Computed values

| compound | space group | case | functional | result |
|---|---|---|---|---|
| CrTiN2 | P4/mmm | neutral native N interstitial, 32-site supercell | PBE | electronic DOS in a window of about ±0.4 eV centered on the Fermi energy 0.519 states/eV per atom; spin polarization near the Fermi level 11.31 %; net spin magnetization integrated over the cell 11.94 μB; maximum site-projected spin moment 1.662 μB |
| Hf5CN4 | Immm | Cl substitutional on N (site 2 of 2), 25% Cl-doped | MS2 | electronic DOS in a window of about ±0.4 eV centered on the Fermi energy 0.389 states/eV per atom |